| formula | symmetry | functional | E_form [eV atom⁻¹] |
|---|---|---|---|
| Mn₂SiB₂ | Cmmm | r²SCAN | -0.30 |
| C₁₂H₁₂Br₂MnN₄O₂ | C2/c | r2SCAN+rVV10 | -0.16 |